DFT results

Calculations on manganese substituting for silicon at the Σ5 (310)[001] symmetric tilt grain boundary in fluorite NiSi2 (area per solute atom of 0.92 nm²) with PBEsol (remark: not checked against measurements; may depend strongly on the coverage; the fracture surfaces are metastable; the cut leaves faces that lie above the crystal's plain ones) yield a Rice-Wang change in the work of separation per solute atom (negative if embrittling) (solute at its most stable site on either fracture surface) of 0.13 eV.

Calculations on the reaction Al(CH3CH(CH2)CH3)2(acac)* → Al(CH3CH(CH2)CH3)(acac)* + CH3CH(CH2)CH3* on Al/Cu-terminated η2-CuAl(001) (axes b < c < a) (acac: acetylacetonate) with r2SCAN+rVV10//rev-vdW-DF2 (remark: this method puts whole depositions too far uphill) yield a reaction energy (each species adsorbed separately) of -0.63 eV.

Calculations on Li on Ga's site next to S on O's site in β-Ga2O3 in C2/m (charge +1, spin 1/2, on the Ga site with 4 O at a mean 1.84 Å and the O site with 3 Ga at a mean 1.91 Å, about C1 symmetry, nucleus: O with 1 S at 1.59 Å, 1 Ga at 1.94 Å and 1 Li at 1.94 Å, 1.59 Å from the atom with the most spin) with HSE06 (remark: this charge is never the stable one) yield an isotropic ¹⁷O hyperfine coupling a of -14.5 MHz, an axial ¹⁷O hyperfine coupling b (A∥ = a + 2b) of -25.9 MHz, a quadrupole coupling eQVzz/h of ¹⁷O of -10.1 MHz, a field-gradient asymmetry η of 0.71, a net spin on the atom (in its Voronoi cell) of 0.140 electrons and a net s spin on the atom (in its PAW sphere) of 0.003 electrons.

With PBEsol, we obtain for interstitial N next to a vacancy of Cu in Cu in Fm-3m (remark: not checked against measurements) a formation energy relative to that of N's most stable site of 0.89 eV.

With r²SCAN, we obtain for ruthenium monosilicide in Pm-3m (compression ∥ [111], all other σ_ij = 0) a true compressive stress (at 0.8% compressive strain) of 1.66 GPa, a true compressive stress (at 2% compressive strain) of 4.65 GPa, a true compressive stress (at 4% compressive strain) of 11.9 GPa, a true compressive stress (at 6% compressive strain) of 22.3 GPa, a true compressive stress (at 8% compressive strain) of 36.3 GPa and a true compressive stress (at 10% compressive strain) of 54.0 GPa.

Calculations on an interstitial Ta in fluorinated silica glass (SiOF) containing 7% F (in the 0 charge state, mean over the most stable site of each cell) with DD-PBE0 on r2SCAN geometries (remark: not checked against measurements; the glass is a bond-switching model) yield a solution energy (against a free Ta atom) of -3.25 eV.

Calculations on a lone Ir adatom on 1.5% biaxially compressed Au(111) with RPBE (remark: the same calculation in r2SCAN+rVV10 missed its lab check on metal adatoms; functionals disagree on its spin) yield an adsorption energy from the free atom (negative if bound) of -2.990 eV.

Calculations on one Br atom on suspended monolayer hexagonal BN with a tetravacancy of one N and its three bonded neighbours (at its deepest site) with HSE06-D3(BJ) on r2SCAN+rVV10 geometries (remark: bonds of the sheet break open) yield a net spin moment of 1 μB, a size of the largest atomic moment that opposes the main one (in its PAW sphere) of 0.55 μB, a size of the largest atomic moment (in its PAW sphere) of 0.63 μB and a theoretical gap between the filled and empty levels at Γ (in a periodic sheet of 68 atoms) of 1.65 eV.

Calculations on Fe incorporated on the Sn sublattice in rutile tin(IV) oxide (q = -1, S = 5/2, without phonon–carrier scattering, n_def = 1×10²⁰ cm⁻³) with PBEsol (partly with r2SCAN force constants) + T-matrix and Boltzmann transport (remark: the same calculation in r2SCAN missed its lab check on dopants that give free carriers; the defect's scattering is probably a little low; leaves out scattering by the defect's spin or reorientation) yield a lattice thermal conductivity at 300 K (perpendicular to c) of 30.7 W/(m K) and a lattice thermal conductivity at 300 K (along c) of 44.6 W/(m K).

Calculations on the band of the bend of OH bonded to Si (mixed with the Si-O stretch of OH bonded to Si; motion of the slab's own bonds; the 3rd highest in wavenumber of 3 such; 2 modes per cell) at the reacting site before the step O-H* + SiMe3(NC4H8) → O-SiMe2(NC4H8)* + CH4 on a-SiO2 terminated by OH at an areal density of 4.1 nm⁻² (A_cell = 1.5 nm²) with r2SCAN+rVV10 (remark: not checked against measurements; one small patch, and a learned potential made the glass) yield an infrared intensity (per cell, field normal to the surface) of 81 km/mol.

Calculations on one impact of a neutral 50 eV Ar atom on adsorbate-free Si0.5Ge0.5(100) with p(2×2) dimer buckling (incident at 55° from the normal, on a line that passes 0.66 Å from Si 3.0 Å below the top and 1.91 Å from Si 1.8 Å below the top, slab at 0 K) with r2SCAN molecular dynamics (remark: not checked against measurements; not converged with the k-mesh; one trajectory, not a mean) yield a number of the slab's bonds left broken (between the atoms that remain, after relaxing) of 12 and a number of new bonds in the slab (between the atoms that remain, after relaxing) of 15.

Calculations on Ge-substituted InGaZnO4 (R3m, 11.1% of the Zn sublattice, 1.4×10²¹ cm⁻³) (crystal with separate Ga and Zn layers, neutral dopants in a periodic supercell, undoped r2SCAN lattice parameters, C_s site symmetry, without SOC) with HSE06 on r2SCAN geometries (remark: not checked against measurements) yield a band velocity relative to the undoped band's (corrected for the array's band folding, at the Fermi surface) of 1.09, a spectral weight kept by the unfolded band (at the Fermi surface) of 93 %, a share of the band on Ge (at the Fermi surface) of 2.8 % and a share of the band on the replaced atom before doping (at the Fermi surface) of 1.2 %.